{"formula": "amorphous HfO2 with 6.7 OH per nm²", "case": "diethylzinc adsorbed on a full inhibitor layer of butanethiol (bound by BuSH + OH* → C4H9S* + H2O; 3.3 per nm²), 1.19 nm² cell", "xc": "optB88-vdW//r2SCAN+rVV10", "remark": "not checked against measurements; one patch of a glass that a learned potential made", "molecular adsorption energy (negative if bound) [eV]": -0.69}
{"formula": "bare Ru(0001) slab", "case": "TiBr4 adsorbed on a full inhibitor layer of (dimethylamino)trimethylsilane (bound by SiMe3(NMe2) → SiC5H14N* + ½ H2; 1.9 per nm²), less one molecule per cell,, 1.57 nm² cell", "xc": "r2SCAN+rVV10", "shortest distance from the molecule's Br to the surface's Ru [Å]": 2.67, "shortest distance from the molecule's Ti to the surface's Ru [Å]": 2.16, "precursor Ti height relative to the top of the undisturbed layer (highest heavy atom) [Å]": -2.5, "adsorbate net charge from Bader analysis [e]": -0.71}
{"formula": "α-cristobalite SiO₂(101) surface with 4.9 Cl atoms per nm²", "case": "reaction RuCp2 → Ru(C5H5)* + C5H5* (opening one of the surface's Si-O bonds; RuCp2 = bis(cyclopentadienyl)ruthenium), 1.63 nm² cell, gas at 10 Pa", "xc": "transition-state theory on r2SCAN+rVV10", "remark": "this method missed its lab check on sticking probabilities; other bonds change too; with estimated vibrations", "lg(A/s⁻¹) for the forward reaction of the adsorbed reactant, T = 250 °C": 11.6, "log10[k(250 °C)/s⁻¹] for the adsorbed precursor state reacting": -44.9}
{"formula": "bare W(110)", "case": "Si2Cl6 adsorbed on a full inhibitor layer of butanethiol (bound by BuSH → C4H9S* + ½ H2; 6.1 per nm²), 1.48 nm² cell", "xc": "r2SCAN+rVV10", "remark": "not checked against measurements", "molecular adsorption energy (negative if bound) [eV]": -0.33}